Computed values

Compound; Space group; Case; Method; Remark; Result
Mn₃Sn; No. 194; -; PBEsol; -; net magnetization 1.23 Bohr magnetons per atom
RuCoCu; -; (101̄0) slab, about 9 Å thick; HISS; -; "electronic density of states near the Fermi level (within about 0.2 eV) 0.342 states/eV per atom; spin polarization ratio near the Fermi energy -12.88 %; highest spin moment of any atom 2.360 μ_B"
Na₃TaS₄; No. 121; -; SevenNet-0 (machine-learned potential); -; volume 28.8 A^3/atom
Hg₃HfS₂Cl₆; No. 14; chlorine-site iodine (site 2 of 3), 1 in 24; DD-RSH-CAM; -; "calculated largest E_g near the Fermi energy 4.473 eV; calculated energy gap between occupied and unoccupied states 4.473 eV"
LaSeCl; No. 62; neutral chlorine self-interstitial, 24-atom cell, from the pure elements; vdW-DF3-opt2; doubtful: it includes the strain energy of another functional's geometry; E_form 1.35 eV
Pd8SbTe2; C2/m; -; PET-OMat-S (machine-learned potential); -; "Voigt–Reuss–Hill shear modulus 22.65 GPa; VRH-averaged elastic modulus E 63.89 GPa; Poisson's ratio (Voigt–Reuss–Hill average) 0.410; longitudinal acoustic velocity (polycrystalline average) 3.747 km/s; S-wave velocity of the polycrystalline material 1.461 km/s; Debye temperature from elastic constants 190.0 K"
Sc₂C; No. 164; scandium-site vanadium, 1 in 18; PBEsol; -; substitution energy 0.59 eV
(101̄0)-oriented Nb₄W₃Mo₂ surface; No. 164; 7.8 Å film; PBEsol; doubtful; electronic density of states near the Fermi level (within about 0.2 eV) 0.914 states/eV per atom
Sr₂Pd₃ZnSi₄; No. 115; -; WC; -; formation energy -0.66 eV/atom
Ag₇Cu; No. 65; neutral copper monovacancy, 32-atom cell, Ag-rich; r2SCAN; -; E_form 0.80 eV
NaAuO₂; No. 63; gold-site nickel, 1 in 8; DD-RSH-CAM; doubtful; calculated largest E_g near the Fermi energy 3.796 eV
LuPb₂; No. 139; -; PBEsol+D3(BJ); -; "electronic density of states near the Fermi level (within about 0.2 eV) 0.905 states/eV per atom; Fermi velocity averaged over the Fermi surface 6.161 10⁵ m/s"
Mg₃In₂Sn₃; No. 2; tin-site bismuth (next to 4 In, 6 Mg and 2 Sn), 1 in 12; r2SCAN; doubtful: it relaxed to a cell whose proportions differ from the given one's by over 8%; electronic density of states near the Fermi level (within about 0.4 eV) 0.375 states/eV per atom
MgCd4Se2Te3; R3m; -; PET-MAD-S 1.6 (machine-learned potential); without LO-TO splitting; highest phonon wavenumber at q = 0 (without LO–TO splitting) 280 cm-1
HfVS₂Te₂; No. 10; -; rev-vdW-DF2; -; formation energy -0.89 eV/atom
LaCuIn₃; No. 42; -; r2SCAN; -; Debye temperature from elastic constants 233.9 K